DFT results

| Compound | Space group | Functional | Remark | Result | observed |
|---|---|---|---|---|---|
| RbPbCuBr4 (rubidium lead copper bromide) | P21/m | r²SCAN+rVV10 | - | calculated direct gap E_g^dir 2.44 eV; calculated E_g (with SOC) 1.79 eV | - |
| O2S2Sc3 | C2/m | r²SCAN | - | unscreened Drude plasma energy 2.53 eV; lowest principal unscreened plasma frequency 1.48 eV; lowest plasmon energy ħω_pl 1.76 eV; transparency bandwidth above the plasmon resonance 1.98 eV; solar absorptivity of the opaque material 74 %; visible light transmittance of a 10 nm film 87 % | - |
| intermetallic Ti3VNi12 | P4/mmm | r²SCAN | - | EFG V_zz (V) -1.81 ×10²¹ V/m²; electric field gradient asymmetry η at the vanadium nucleus 0.00; absolute value of eQV_zz/h at the vanadium nucleus 2.27 MHz; frequency of the uppermost V NQR line 0.487 MHz | - |
| Ti3GaC | P4/mbm | r²SCAN | metallic, and in good metals electrons carry most of the heat | bulk/shear modulus ratio 1.65; speed of sound (longitudinal) 7.52 km/s; shear sound velocity 4.36 km/s; Debye velocity 4.83 km/s; characteristic Debye temperature Θ 594 K; minimal lattice thermal conductivity (k_min) 1.5 W/m-K | - |
| UO2Cl2·H2O | P21/m | r²SCAN+rVV10 | - | ΔE_f -2.0 eV per atom | formation enthalpy -381.8 kcal/mol for UO2Cl2(H2O) (298 K) |
| intermetallic Ag3Au12Zn | P4/mmm | r²SCAN | - | Ag 4d PDOS at E_F (states/eV/Ag atom) 0.034; Au 5d PDOS at E_F (states/eV/Au atom) 0.092; Zn 3d PDOS at E_F (states/eV/Zn atom) 0.003 | - |
| potassium tin trichloride | Pnma | r²SCAN+rVV10 | - | hull distance 2 meV atom⁻¹; cohesive energy of the solid 3.33 eV per atom; density ρ 3.19 g/cm^3; DFT+SOC formation energy -1.662 eV per atom | - |
| CePdAs (cerium palladium arsenide) | P63/mmc | r²SCAN | - | 5d-projected electron count per Ce site in the occupied bands 1.9; mean energy of the filled cerium 5d states measured from the Fermi level -3.29 eV; 4f-projected electron count per Ce site in the occupied bands 1.2; mean energy of the filled cerium 4f states measured from the Fermi level -0.63 eV; 4d-projected electron count per Pd site in the occupied bands 9.3; mean energy of the filled palladium 4d states measured from the Fermi level -3.71 eV | - |
| BaGeSe3 | C2/m | r²SCAN+rVV10 shifted to the HSE06 gap | - | refractive index n for 589 nm light polarised at 20° to the c axis 2.58; refractive index n_b at 589 nm 2.80; refractive index at 589 nm in a direction 22° from the a axis 2.85 | - |
| BaBiO6Te | P312 | HSE | - | calculated direct gap E_g^dir 2.07 eV | - |
| Al2OP2Rb2 | C2/m | r²SCAN | - | hull distance 4 meV atom⁻¹; cohesive energy of the solid 3.94 eV per atom; density ρ 3.18 g/cm^3 | - |
| Sc3Rh5 | Cmmm | r²SCAN | - | lightness in the CIE L*a*b* color space 77; CIELAB red-green coordinate a* 2; CIE b* 4; CIELAB chroma C* 4 | - |
| CsHgZnCl5 (cesium mercury zinc chloride) | C2/c | r²SCAN+rVV10 | - | average volume per atom 29 Å³/atom | - |
| intermetallic MgIn4Sn5 | P4/mmm | r²SCAN | - | closest Sn–Sn contact distance 3.06 Å; shortest Mg–In distance 3.12 Å; closest In–In contact distance 3.24 Å | - |
| intermetallic Hf2ZrIr | P4/mmm | r²SCAN | - | interband contribution to ε_2 at 0.5 eV 80; interband contribution to ε_2 at 0.75 eV 53; interband contribution to ε_2 at 1 eV 41; interband contribution to ε_2 at 1.25 eV 28; interband contribution to ε_2 at 1.5 eV 26; interband contribution to ε_2 at 2 eV 23 | - |
| Y3ZrBi5 | P63/mcm | r²SCAN+rVV10 | - | optical reflectivity R at 450 nm 53 %; optical reflectivity R at 550 nm 59 %; optical reflectivity R at 633 nm 55 %; optical reflectivity R at 650 nm 54 % | - |
| K2AgNpCl8 (potassium silver neptunium chloride) | P2/m | r²SCAN+rVV10 | - | average volume per atom 30 Å³/atom | - |
| intermetallic Ba4Sr15La | P4/mmm | r²SCAN | - | saturation magnetization 0.013 T; Fermi-level spin polarization 10 % | - |
| intermetallic Sr2MgPt4Al3 | P-4m2 | r²SCAN | - | absolute value of eQV_zz/h at the magnesium nucleus 5.27 MHz; frequency of the uppermost Mg NQR line 1.58 MHz | - |
| Ag2BiAsS4 | Imma | r²SCAN | - | mean net atomic charge of Ag from Bader analysis 0.50 e; mean net atomic charge of Bi from Bader analysis 1.34 e; mean net atomic charge of As from Bader analysis 0.86 e; mean net atomic charge of S from Bader analysis -0.80 e | - |
| intermetallic BaLa14Y | Amm2 | r²SCAN | - | Ba 5d PDOS at E_F (states/eV/Ba atom) 0.70; La 5d PDOS at E_F (states/eV/La atom) 0.80; La 4f PDOS at E_F (states/eV/La atom) 0.094; Y 4d PDOS at E_F (states/eV/Y atom) 0.87 | - |
| La2Cu6P3 (lanthanum copper phosphide) | P-62m | r²SCAN | - | mean net atomic charge of La from Bader analysis 1.55 e; mean net atomic charge of Cu from Bader analysis 0.03 e; mean net atomic charge of P from Bader analysis -1.09 e | - |
| CaNi3Ga2 | P6/mmm | r²SCAN | - | plasma energy 4.85 eV; RMS Fermi velocity 6.88 ×10⁵ m/s; product of resistivity and mean free path 15.6 ×10⁻¹⁶ Ω m²; lowest Drude plasma frequency 2.62 eV; ω_p,max 7.55 eV; product of resistivity and electron mean free path along the most favourable axis 7.01 ×10⁻¹⁶ Ω m² | - |
| Na3RhH6 | Pnma | r²SCAN | - | 4d-projected electron count per Rh site in the occupied bands 8.4; occupied Rh 4d band centre relative to the VBM -0.92 eV; 1s-projected electron count per H site in the occupied bands 1.3; occupied H 1s band centre relative to the VBM -1.89 eV | - |